Computed values

Task: estimate the r2SCAN result for the (001) facet of Hf₂Cr₂C₃ (C2/m) (outermost layer Cr, subsurface C).
Answer: outward displacement of the outermost Cr atoms relative to the slab centre -0.03 angstrom

Q: What does r2SCAN give for the (010) facet of lanthanum tantalate (C2/c) (outermost layer 2 O, subsurface La)?
A: The outward displacement of the outermost O atoms relative to the slab centre is -0.04 angstrom.

Q: What does r2SCAN give for the (110) surface of Y2FeC4 (Ibam) (ending in Y over C)?
A: The outward displacement of the outermost Y atoms relative to the slab centre is -0.23 angstrom.

Task: estimate the r2SCAN result for the (101̄4) facet of Ba₃ZnO₄ (R3̄c) (outermost layer Ba, subsurface O).
Answer: outward displacement of the outermost Ba atoms relative to the slab centre -0.27 angstrom

Q: What does r²SCAN+rVV10 give for the (01-1) surface of C26H22Bi2Br6S4 (P-1) (ending in H over H and Br)?
A: The outward displacement of the outermost H atoms relative to the slab centre is 0.15 angstrom.

Task: estimate the r2SCAN result for the (10-10) surface of FeNb3S6 (P6322) (ending in FeNb2S4 over Nb2S4).
Answer: outward displacement of the outermost Nb atoms relative to the slab centre -0.28 angstrom and outward displacement of the outermost Fe atoms relative to the slab centre -0.48 angstrom

Q: What does r2SCAN give for the (101̄0) facet of ErZnAl (P6₃/mmc) (outermost layer a half-occupied layer of Er, subsurface ZnAl)?
A: The outward displacement of the outermost Er atoms relative to the slab centre is -0.17 angstrom.

Q: What does r²SCAN+rVV10 give for the (010) surface of CsSmMnSe3 (Cmcm) (ending in Cs over 2 Se)?
A: The outward displacement of the outermost Cs atoms relative to the slab centre is -0.34 angstrom.